DFT results

ωB97M-V/C-PCM//B3LYP-D4 gives the aqueous cleavage of the Si-N bond of SiF3-NH2 (a cluster model of silicon nitride) by HF2⁻ (3 further explicit waters, etchant at 1 mol/L, associative path) (remark: this method missed its lab check) a Gibbs energy of the reactant complex relative to the separated reactants (25 °C) of 33.7 kJ/mol, a Gibbs energy of the first intermediate relative to the separated reactants (adduct, 25 °C) of -16.9 kJ/mol, a Gibbs energy of the second transition state relative to the separated reactants (2 H transfers, 25 °C) of 3.4 kJ/mol, a Gibbs energy of the second intermediate relative to the separated reactants (adduct, 25 °C) of -33.0 kJ/mol, a Gibbs energy of the third transition state relative to the separated reactants (Si-O forms, 25 °C) of -23.8 kJ/mol and a Gibbs energy of the third intermediate relative to the separated reactants (adduct, 25 °C) of -71.6 kJ/mol. ωB97M-V/SMD//B3LYP-D4 predicts that the aqueous cleavage of the Si-N bond of Si(OH)3-NHSiH3 (a cluster model of silicon nitride) by water (helped by acetic acid) (plus 3 explicit H2O, etchant conc. 1 M, proceeding associatively) (remark: this method missed its lab check) has a Gibbs energy of the reactant complex relative to the separated reactants (25 °C) of 10.8 kJ/mol, a Gibbs energy of the first transition state relative to the separated reactants (Si-O forms, 25 °C) of 46.8 kJ/mol, a Gibbs energy of the first intermediate relative to the separated reactants (adduct, 25 °C) of 28.2 kJ/mol, a Gibbs energy of the second intermediate relative to the separated reactants (adduct, 25 °C) of 20.4 kJ/mol, a Gibbs energy of the third transition state relative to the separated reactants (Si-N breaks, 25 °C) of 24.1 kJ/mol and a Gibbs energy of the product complex relative to the separated reactants (25 °C) of -23.5 kJ/mol. ωB97M-V/C-PCM//B3LYP-D4 gives the breaking of the Ge-Te bond in a cluster model of GeTe, GeH₂(OH)-TeGeH₃, on reaction with HF in the aqueous phase (plus 3 explicit H2O, etchant conc. 1 M, proceeding associatively) (remark: this method missed its lab check) a Gibbs energy of the reactant complex relative to the separated reactants (25 °C) of 24.2 kJ/mol, a Gibbs energy of the first transition state relative to the separated reactants (Ge-F forms and 2 H transfers, 25 °C) of 60.5 kJ/mol, a Gibbs energy of the intermediate relative to the separated reactants (adduct, 25 °C) of 56.5 kJ/mol, a Gibbs energy of the second transition state relative to the separated reactants (Ge-Te breaks, 25 °C) of 75.0 kJ/mol and a Gibbs energy of the product complex relative to the separated reactants (25 °C) of 62.1 kJ/mol. ωB97M-V/C-PCM//B3LYP-D4 predicts that the oxidation of the Ge–Si bond in Ge(SiH₃)(OH)₂-SiH₃ (a cluster model of SiGe) by aqueous H₂O₂ in the presence of HF (3 additional explicit water molecules, 1 M preassociated etchant, stepwise oxidation) (remark: this method missed its lab check) has a Gibbs energy of the reactant complex relative to the separated reactants (25 °C) of 21.8 kJ/mol, a Gibbs energy of the first transition state relative to the separated reactants (Ge-F forms and 2 H transfers, 25 °C) of 45.4 kJ/mol, a Gibbs energy of the first intermediate relative to the separated reactants (adduct, 25 °C) of 39.9 kJ/mol, a Gibbs energy of the second transition state relative to the separated reactants (Si-F forms and Ge-F breaks, 25 °C) of 62.1 kJ/mol, a Gibbs energy of the second intermediate relative to the separated reactants (with the bond whole, 25 °C) of 50.6 kJ/mol and a Gibbs energy of the third transition state relative to the separated reactants (Ge-Si breaks and H transfer, 25 °C) of 62.5 kJ/mol. LC-ωPBE-D3(BJ)/SMD//B3LYP-D4 gives the aqueous cleavage of the Si-C bond of Si(OH)3-CH2Cl (a cluster model of a low-k film, as made or after a plasma) by F⁻ (plus 3 explicit H2O, etchant conc. 1 M, proceeding associatively) (remark: this method missed its lab check) a Gibbs energy of the reactant complex relative to the separated reactants (25 °C) of 13.6 kJ/mol, a Gibbs energy of the first transition state relative to the separated reactants (Si-F forms, 25 °C) of 51.6 kJ/mol, a Gibbs energy of the intermediate relative to the separated reactants (adduct, 25 °C) of 43.1 kJ/mol, a Gibbs energy of the second transition state relative to the separated reactants (Si-C breaks and H transfer, 25 °C) of 146.5 kJ/mol and a Gibbs energy of the product complex relative to the separated reactants (25 °C) of -60.7 kJ/mol. LC-ωPBE-D3(BJ)/SMD//B3LYP-D4 gives the splitting of the Si(OH)₂-Si bond by F⁻ at a (100)-type edge atom of a water-solvated ten-atom silicon cage with dangling bonds saturated by hydrogen (plus 3 explicit H2O, etchant conc. 1 M, proceeding associatively) (remark: this method missed its lab check) a Gibbs energy of the reactant complex relative to the separated reactants (25 °C) of 15.2 kJ/mol, a Gibbs energy of the first transition state relative to the separated reactants (Si-F forms, 25 °C) of 45.2 kJ/mol, a Gibbs energy of the first intermediate relative to the separated reactants (adduct, 25 °C) of 38.7 kJ/mol, a Gibbs energy of the second transition state relative to the separated reactants (Si-Si breaks, 25 °C) of 53.5 kJ/mol, a Gibbs energy of the second intermediate relative to the separated reactants (with the bond broken and a new group on the center, 25 °C) of 37.4 kJ/mol and a Gibbs energy of the third transition state relative to the separated reactants (H transfer, 25 °C) of 44.8 kJ/mol. ωB97M-V/SMD//B3LYP-D4 predicts that the aqueous cleavage of the Si-O bond of Si(OH)3-OTi(OH)3 (a cluster model of a silicate of Ti) by F⁻ (3 further explicit waters, etchant at 1 mol/L, associative path) (remark: this method missed its lab check; includes the metal's uptake of water; the metal may hold too few waters; forms with a further bridge, which can be much lower, were left out) has a Gibbs energy of the reactant complex relative to the separated reactants (25 °C) of -2.8 kJ/mol, a Gibbs energy of the first transition state relative to the separated reactants (Si-F forms, 25 °C) of 31.3 kJ/mol, a Gibbs energy of the intermediate relative to the separated reactants (adduct, 25 °C) of 9.2 kJ/mol, a Gibbs energy of the second transition state relative to the separated reactants (Si-O breaks, 25 °C) of 38.2 kJ/mol and a Gibbs energy of the product complex relative to the separated reactants (25 °C) of 12.6 kJ/mol. LC-ωPBE-D3(BJ)/SMD//B3LYP-D4 predicts that the aqueous cleavage of the Si-O bond of SiF2-O in the ring SiF2O(SiH2O)3 (a cluster model of SiO2) by acid hydrolysis with H3O⁺ (plus 3 explicit H2O, etchant conc. 1 M, proceeding associatively) (remark: this method missed its lab check; probably too high, as the hydronium must stay beside the bond) has a Gibbs energy of the reactant complex relative to the separated reactants (25 °C) of 39.5 kJ/mol, a Gibbs energy of the first transition state relative to the separated reactants (Si-O forms, 25 °C) of 79.5 kJ/mol, a Gibbs energy of the first intermediate relative to the separated reactants (adduct, 25 °C) of 68.6 kJ/mol, a Gibbs energy of the second transition state relative to the separated reactants (H transfer, 25 °C) of 79.0 kJ/mol, a Gibbs energy of the second intermediate relative to the separated reactants (adduct, 25 °C) of 71.9 kJ/mol and a Gibbs energy of the third transition state relative to the separated reactants (H transfer, 25 °C) of 75.5 kJ/mol. ωB97M-V/C-PCM//B3LYP-D4 predicts that the aqueous oxidation of the Si-Si bond of SiH-Si across the dimer of a nine-atom cage cut from Si(100) and capped with H (a cluster model of silicon) by H2O2 (stepwise oxidative pathway, 1 M etchant, 3 added explicit waters) (remark: this method missed its lab check) has a Gibbs energy of the reactant complex relative to the separated reactants (25 °C) of 28.9 kJ/mol, a Gibbs energy of the intermediate relative to the separated reactants (with the bond whole, 25 °C) of 117.2 kJ/mol, a Gibbs energy of the second transition state relative to the separated reactants (Si-O forms, Si-Si breaks and O-O breaks, 25 °C) of 127.4 kJ/mol and a Gibbs energy of the product complex relative to the separated reactants (25 °C) of -443.8 kJ/mol. ωB97M-V/C-PCM//B3LYP-D4 gives the cleavage of the Si–N bond of the silicon nitride cluster model Si(NHSiH₃)₂F-NHSiH₃ by H₂SO₄ in aqueous solution (associative route in 1 M pre-associated etchant with 3 extra explicit solvent waters) (remark: this method missed its lab check) a Gibbs energy of the reactant complex relative to the separated reactants (25 °C) of 7.3 kJ/mol, a Gibbs energy of the first transition state relative to the separated reactants (Si-O forms and 2 H transfers, 25 °C) of 13.4 kJ/mol, a Gibbs energy of the intermediate relative to the separated reactants (adduct, 25 °C) of 4.2 kJ/mol, a Gibbs energy of the second transition state relative to the separated reactants (Si-N breaks, 25 °C) of 15.1 kJ/mol and a Gibbs energy of the product complex relative to the separated reactants (25 °C) of -65.4 kJ/mol. r2SCAN-D4/SMD//B3LYP-D4 gives the aqueous cleavage of the Si-O bond of Si(OH)3-OSiH3 (a cluster model of SiO2) by HF with acetic acid (3 further explicit waters, etchant at 1 mol/L, its parts already together, associative path) (remark: this method missed its lab check) a Gibbs energy of the reactant complex relative to the separated reactants (25 °C) of 7.7 kJ/mol, a Gibbs energy of the first transition state relative to the separated reactants (Si-F forms, 25 °C) of 36.7 kJ/mol, a Gibbs energy of the first intermediate relative to the separated reactants (adduct, 25 °C) of 28.4 kJ/mol, a Gibbs energy of the third transition state relative to the separated reactants (2 H transfers, 25 °C) of 33.7 kJ/mol, a Gibbs energy of the third intermediate relative to the separated reactants (adduct, 25 °C) of 35.6 kJ/mol and a Gibbs energy of the product complex relative to the separated reactants (25 °C) of 1.9 kJ/mol. ωB97M-V/C-PCM//B3LYP-D4 gives the breaking of the Ta-O bond in a cluster model of Ta₂O₅, TaO(OH)₂-OTaO(OH)₂, on reaction with HBr in the aqueous phase (explicit solvation by 3 extra waters, 1 molar etchant in preassociated form, bond from metal to entering group formed first) (remark: this method missed its lab check; includes the metal's uptake of water; the metal may hold too few waters; forms with a further bridge, which can be much lower, were left out) a Gibbs energy of the reactant complex relative to the separated reactants (25 °C) of -122.1 kJ/mol, a Gibbs energy of the first transition state relative to the separated reactants (Ta-Br forms, 25 °C) of -76.7 kJ/mol, a Gibbs energy of the intermediate relative to the separated reactants (with the bond whole and a new group other than water on the metal, 25 °C) of -120.4 kJ/mol, a Gibbs energy of the second transition state relative to the separated reactants (Ta-O breaks, 25 °C) of -82.6 kJ/mol and a Gibbs energy of the product complex relative to the separated reactants (25 °C) of -93.2 kJ/mol.